DFT results

Crystal	Symmetry	Method	Result
Ba2LaCu3O6	P4/mmm	HSE06 hybrid DFT	calculated band gap Eg 2.2 eV
monoclinic Zn2Au8Pt	#12	r2SCAN meta-GGA	resistivity–mean free path product along the worst axis 11.0 ×10⁻¹⁶ Ω m²